DFT results

Calculations on the gas-phase dissociative ionization e⁻ + ZrCl3(hfac) → ZrCl2(hfac) + Cl⁺ + 2 e⁻ (hfac: hexafluoroacetylacetonato) with PBE0-D3(BJ)//ωB97X-D3(BJ) (remark: not checked against measurements) yield a thermochemical threshold energy at 0 K of 16.52 eV.
With r²SCAN+rVV10, we obtain for the band of the C-Si stretch of SiH3 bonded to C (mixed with the symmetric Si-C stretch of C bonded to four Si; one mode per cell) at the reacting site after the step Si2H6(g) → SiH3* + SiH3* (at the two atoms of one dimer (bare Si and bare C)) on Si (001) (2×1 phase, H-capped elsewhere) (2.4 nm² surface cell) (remark: not checked against measurements; the product may have lower forms) an infrared intensity (per cell, field normal to the surface) of 19 km/mol.
With LAK on r²SCAN geometries, we obtain for ZnSe (F-43m) with Ga on 3.12% of the Zn sites (6.9×10²⁰ cm⁻³) (periodic array of neutral dopants, at the undoped r2SCAN lattice, no spin-orbit coupling) (remark: not checked against measurements) a theoretical band gap of the undoped host of 2.323 eV.
Calculations on a Ga atom (bonded to 5 O at 1.89 to 2.05 Å) in a-In-Ga-O (cation ratio In:Ga = 1:5) (melt-quench model no. 8, without defects) with HSE06 on r²SCAN geometries (remark: such values missed their lab check; a learned potential made the glass) yield a quadrupole coupling C_Q of ⁷¹Ga of 16.5 MHz.
Calculations on an Al dopant on a La site neighboring a Sr dopant on a La site in A-lanthanum oxide (charge 0, spin 1/2, about C1 symmetry, nucleus: O with 4 La at 2.38 to 2.47 Å, 2.91 Å from the atom with the most spin) with DD-PBE0 on HSE06 geometries (remark: a lower, rearranged state exists) yield an isotropic ¹⁷O hyperfine coupling a of -3.96 MHz, an axial ¹⁷O hyperfine coupling b (A∥ = a + 2b) of -5.74 MHz, a quadrupole coupling eQVzz/h of ¹⁷O of -0.89 MHz and a net spin on the atom (in its Voronoi cell) of 0.032 electrons.
Calculations on a Hf dopant on a Si site neighboring an O self-interstitial in quartz (silica) (#154) (lowest-energy configuration for each charge state) with DD-r²SCAN (remark: not checked against measurements) yield a relaxation volume (charge 0) of 30.9 Å³, a slope of the formation energy with tensile biaxial strain in the (001) plane (charge 0) of -105 meV/%, a slope of the formation energy with tensile strain under uniaxial stress along [100] (charge 0, minimum over orientations) of -67 meV/% and a slope of the formation energy with tensile strain under uniaxial stress along [100] (charge 0, maximum over orientations) of -19 meV/%.
With LAK on r²SCAN geometries, we obtain for an O atom (bonded to 1 In and 2 Zn; to 2 In and 2 Zn without the defect; 2.84 Å from the defect) at an O vacancy with one H 2.2 Å away (charge -1; as H on metal; the missing O was bonded to 1 In and 2 Ga; the metals nearest to the vacant site are Ga at 1.0 Å, Ga at 1.8 Å, In at 2.7 Å, In at 3.0 Å and Zn at 3.4 Å) in amorphous In-Ga-Zn oxide (In:Ga:Zn = 2:1:1) (remark: such values missed their lab check; a learned potential made the glass; metals trap two of the electrons, and in HSE06 such forms are almost never as stable as charge +1) a quadrupole coupling C_Q of ¹⁷O of 4.08 MHz.
Calculations on a Ga dopant on a Mg site neighboring a Ti dopant on a Mg site in magnesium oxide (charge -1, spin 1, about C2v symmetry, nucleus: O with 5 Mg at 1.97 to 2.15 Å, 3.63 Å from the atom with the most spin, mean of 2 alike) with HSE06 hybrid DFT yield a principal ¹⁷O hyperfine value (smallest in size) of -0.80 MHz, a principal ¹⁷O hyperfine value (middle in size) of 0.94 MHz, a principal ¹⁷O hyperfine value (largest in size) of 1.62 MHz and a core-polarization part of the isotropic ¹⁷O hyperfine coupling of 0.15 MHz.
With RPBE//rev-vdW-DF2, we obtain for the reaction CH3F* → CH3* + F* on Al/Ru-terminated RuAl(110) (remark: the saddle is mainly another motion than the bond's breaking; further bonds break past the saddle; the reactant is unbound in this method, so this means little) an activation barrier from the adsorbed reactant of 0.66 eV.
Calculations on the 15 O atoms (those within 4 Å of the defect) at an O vacancy holding two H (charge 0; as two H on metals; the missing O was bonded to 1 In, 1 Ga and 2 Zn; nearest metals Ga at 1.6 Å, Zn at 1.9 Å, In at 2.5 Å, Zn at 2.7 Å and Zn at 3.4 Å) in amorphous oxide with a metal composition of In:Ga:Zn = 4:2:3 with r2SCAN meta-GGA (remark: not checked against measurements; a learned potential made the glass) yield a mean initial-state O 1s binding-energy shift (relative to the same atoms without the defect) of -0.15 eV.
Calculations on the P21/c monoclinic phase of HfO$_2$ with Si dopants on 3.12% of cation sites and Ce co-dopants on 3.12% (fully relaxed, single Hf$_{30}$SiCeO$_{64}$ SQS) with r²SCAN+rVV10 yield a monoclinic angle of 99.2 degrees and a volume per cation site of 34.47 Å³.
With r²SCAN+rVV10, we obtain for a free-standing ZrO$_2$ slab (parent phase: antipolar orthorhombic Pbca, orientation: (210), cation layers: 8) (H$_2$O adsorbed on both surfaces at 6 per 74 Å² each, indexed to lattice parameters 10.1, 5.3 and 5.1 Å) (remark: not checked against measurements) a mean bond length of O bound to 3 cations (at the surface) of 2.11 Å, a mean Bader charge of O bound to 3 cations (at the surface) of -1.32 e, a mean bond length of OH bound to 1 cation (at the surface) of 2.11 Å, a mean Bader charge of OH bound to 1 cation (at the surface) of -0.69 e, a mean bond length of OH bound to 2 cations (at the surface) of 2.19 Å and a mean Bader charge of OH bound to 2 cations (at the surface) of -0.70 e.